Computed values

Compound, Symmetry, System, Functional, Remark, Energy of the overall reaction per atom removed [eV]
CuCl in its bulk form, F-43m, etch reaction CuCl(s) + CH3CN(g) → CuCl(CH3CN)(g), HSE06-D3(BJ)//r2SCAN+rVV10, only r2SCAN+rVV10 has a lab check's verdict, 0.75
MnCl2 in its bulk form, R-3m, etch reaction MnCl2(s) + 2 Hacnac(g) → Mn(acnac)2(g) + 2 HCl(g) (acnac = 4-iminopent-2-en-2-olate), RPBE//r2SCAN+rVV10, only r2SCAN+rVV10 has a lab check's verdict; a structure isn't fully relaxed; another spin state is close in energy, 1.29
bulk MgF2, P42/mnm, etch reaction MgF2(s) + CH3SH(g) → MgF(SCH3)(g) + HF(g), r2SCAN+rVV10, -, 5.08
SnF4(001), -, "reaction Sn* + 4 F* + 2 NH3(g) → Sn vacancy + SnF2(NH2)2(g) + 2 HF(g) at a top Sn atom (originally bonded to 6 F), 1.65 nm² cell", r2SCAN+rVV10, this method missed its lab check on which materials etch, 5.37
"fluorinated monoclinic ZrO2(-111), with 18.0 F per nm²", -, "reaction Zr* + 4 F* + Hhfac(g) → Zr vacancy + ZrF3(hfac)(g) + HF(g) at a top Zr atom (originally bonded to 6 F; already out on the surface, 6.4 Å from its lattice site), in a rebuilt form of the surface, 1.33 nm² cell", RPBE//r2SCAN+rVV10, "r2SCAN+rVV10 missed its lab check on which materials etch; the surface has many rebuilt forms, and lower ones may exist; the surface is metastable, as it has a lower form", 1.14